hybrid DFT (HSE06) predicts that the Sb_Sn defect (site 1 of 3) in ordered Sn₀.₁₈₇₅Ge₀.₈₁₂₅ [No. 8] (1 in every 6 substituted) (remark: doubtful: it includes the strain energy of another functional's geometry) has a substitution energy of 0.37 eV.

DFT (PBEsol) gives Cd substituting for In (6-fold site) in NiIn3 [P42/mnm] (1 in 24) a density of states within about 0.4 eV of the Fermi energy of 0.469 states/eV per atom.

hybrid DFT (HSE06) gives Cu₂GeSnY₂ (11-20) [No. 156] (thickness t = 4.4 Å) a calculated energy band gap of 0.34 eV.

PET-OMat-S (machine-learned potential) gives IrCo4 [I4/m] (remark: without LO-TO splitting) a top zone-centre optical mode of 227 cm-1.

PET-OMat-S (machine-learned potential) gives Cu₃Ga₆La₂ [No. 189] (remark: without LO-TO splitting) a top zone-centre optical mode of 226 cm-1.

r²SCAN+SOC gives the neutral V_La defect (next to 2 Ge and 1 In) in GeInLa₄ [No. 11] (24-atom simulation cell) a density of states within about 0.4 eV of the Fermi energy of 0.997 states/eV per atom.

DFT (PBEsol) gives a (11-20) film of Ba₅Sr₂ (thickness ≈ 10 Å, indexed as {110} in the underlying cubic cell, K substituted for the outermost Ba) a mean nearest-neighbour (NN) spacing of 4.073 Å, a thickness between the outermost atoms of 7.536 Å and a dNN between a substituted site and the rest of the film of 4.204 Å.

DFT (PBEsol) gives Cd₆SSe₄Te (1 0 0) [No. 5] (thickness t = 12.9 Å) an electron affinity (EA) of 4.47 eV.

hybrid DFT (HSE06) gives GeTe₄Y₅ (0 0 1) [No. 87] (thickness t = 6.0 Å) a calculated energy band gap of 0.00 eV.

DFT-LDA predicts that RhSn₂ (1 0 1) [No. 140] (thickness t = 8.5 Å) (remark: doubtful: it includes the strain energy of another functional's geometry) has a surface energy per unit area of 1.15 J/m^2.

DFT (PBEsol) predicts that Ni₃Pt (11-20) [No. 166] (thickness t = 3.9 Å) has a surface energy per unit area of 2.42 J/m^2.

DFT (r2SCAN) gives CdSn4Te5 [I4/m] a unit cell dimension a of 9.968 Å, a c-axis length of 6.323 Å, a density of 6.476 g cm⁻³, a mean nearest-neighbour (NN) spacing of 3.107 Å and a mean Cd–neighbor distance (6 nearest neighbors) of 3.104 Å.